{"formula": "Ge2IBr3", "sg": "#164", "xc": "rVV10", "G_H [GPa]": 10.03, "polycrystalline Young's modulus (Hill) [GPa]": 25.78, "single-crystal elastic constant C11 [GPa]": 43.94, "single-crystal elastic constant C12 [GPa]": 13.45, "single-crystal elastic constant C13 [GPa]": 11.70, "single-crystal elastic constant C33 [GPa]": 25.45}
{"formula": "Zr2TiSiO8", "sg": "C222", "xc": "PET-OMAD-S (machine-learned potential)", "lowest q = 0 optical phonon frequency ν_opt (minus sign if imaginary) [cm⁻¹]": -35.78}